Compound, Symmetry, Method, Result
orthorhombic MgSn2O5, Cmcm, DFT (r2SCAN), electron Fröhlich parameter αe 1.37; polaron binding energy E_pol (electron) 98 meV; conduction-band polaron mass 0.38 m₀; hole Fröhlich parameter αh 3.82; Eb (hole polaron) 289 meV; ⟨ħω_LO⟩ 71 meV
hexagonal GaTe, -, r²SCAN+rVV10 and r²SCAN, electron Fröhlich parameter αe 0.223; polaron binding energy E_pol (electron) 5.5 meV; conduction-band polaron mass 0.27 m₀; hole Fröhlich parameter αh 0.272; Eb (hole polaron) 6.8 meV; hole polaron effective mass 0.27 m₀
tetragonal AgZn2GaO4, I-42m, DFT (r2SCAN), electron Fröhlich parameter αe 0.677; polaron binding energy E_pol (electron) 41 meV; conduction-band polaron mass 0.21 m₀; hole Fröhlich parameter αh 2.95; Eb (hole polaron) 182 meV; hole polaron effective mass 6.3 m₀
K2SnO3, Pnma, DFT (r2SCAN), electron Fröhlich parameter αe 2.58; polaron binding energy E_pol (electron) 119 meV; conduction-band polaron mass 0.74 m₀; ⟨ħω_LO⟩ 45 meV
Ba2TeF2, I4/mmm, r²SCAN+rVV10 and r²SCAN, electron Fröhlich parameter αe 2.91; polaron binding energy E_pol (electron) 79 meV; conduction-band polaron mass 1.3 m₀; ⟨ħω_LO⟩ 26 meV
monoclinic CaHPO3·H2O, P2_1/c, r²SCAN+rVV10 and r²SCAN, electron Fröhlich parameter αe 5.28; polaron binding energy E_pol (electron) 344 meV; hole Fröhlich parameter αh 12.0; ⟨ħω_LO⟩ 60 meV
rhombohedral Ba3LaBiS6, R-3c, r²SCAN+rVV10 and r²SCAN, electron Fröhlich parameter αe 2.64; polaron binding energy E_pol (electron) 85 meV; conduction-band polaron mass 1.9 m₀; ⟨ħω_LO⟩ 31 meV
Mg2SiO4, Fd-3m, DFT (r2SCAN), electron Fröhlich parameter αe 1.63; polaron binding energy E_pol (electron) 160 meV; conduction-band polaron mass 0.55 m₀; ⟨ħω_LO⟩ 96 meV
cubic Ba6ZrO8, Fm-3m, DFT (r2SCAN), electron Fröhlich parameter αe 3.08; polaron binding energy E_pol (electron) 173 meV; conduction-band polaron mass 1.3 m₀; ⟨ħω_LO⟩ 54 meV
4H-ZnS, -, DFT (r2SCAN), electron Fröhlich parameter αe 0.532; polaron binding energy E_pol (electron) 23 meV; conduction-band polaron mass 0.22 m₀; hole Fröhlich parameter αh 1.10; Eb (hole polaron) 47 meV; hole polaron effective mass 1.2 m₀
rhombohedral BiMg2GaO6, R3, DFT (r2SCAN), electron Fröhlich parameter αe 1.22; polaron binding energy E_pol (electron) 86 meV; conduction-band polaron mass 0.47 m₀; ⟨ħω_LO⟩ 70 meV
triclinic Sc(NH3)Br3, P-1, r²SCAN+rVV10 and r²SCAN, electron Fröhlich parameter αe 5.32; polaron binding energy E_pol (electron) 175 meV; hole Fröhlich parameter αh 3.84; Eb (hole polaron) 123 meV; ⟨ħω_LO⟩ 30 meV
In2(CN2)3, R-3c, DFT (r2SCAN), electron Fröhlich parameter αe 2.40; polaron binding energy E_pol (electron) 134 meV; conduction-band polaron mass 1.3 m₀; hole Fröhlich parameter αh 5.45; Eb (hole polaron) 320 meV; ⟨ħω_LO⟩ 55 meV
monoclinic RbCO2N5, Cc, DFT (r2SCAN), electron Fröhlich parameter αe 18.4; hole Fröhlich parameter αh 25.4; ⟨ħω_LO⟩ 18 meV
Ba3GeO, Pnma, r²SCAN+rVV10 and r²SCAN, electron Fröhlich parameter αe 0.699; polaron binding energy E_pol (electron) 15 meV; conduction-band polaron mass 0.43 m₀; hole Fröhlich parameter αh 0.968; Eb (hole polaron) 21 meV; ⟨ħω_LO⟩ 21 meV
La6MgGe2Se14, P3, r²SCAN+rVV10 and r²SCAN, electron Fröhlich parameter αe 1.52; polaron binding energy E_pol (electron) 37 meV; conduction-band polaron mass 1.0 m₀; hole Fröhlich parameter αh 1.25; Eb (hole polaron) 31 meV; hole polaron effective mass 0.62 m₀